First-principles data

With r²SCAN, we obtain for tetragonal MgScY₂N in P4/mmm a shear modulus G of 58.6 GPa, a Young's modulus of 142 GPa, a Poisson's coefficient ν of 0.21, a crystallographic density Dx of 4.02 g/cm³, a bulk modulus of elasticity of 80.7 GPa and an A^U of 0.27.
Calculations on tetragonal Rh₂ThGe₂ in I4/mmm with r²SCAN yield an absorptive part of the interband relative permittivity at 0.5 eV of 51, an absorptive part of the interband relative permittivity at 0.75 eV of 39, an absorptive part of the interband relative permittivity at 1 eV of 21, an absorptive part of the interband relative permittivity at 1.25 eV of 20, an absorptive part of the interband relative permittivity at 1.5 eV of 21 and an absorptive part of the interband relative permittivity at 2 eV of 18.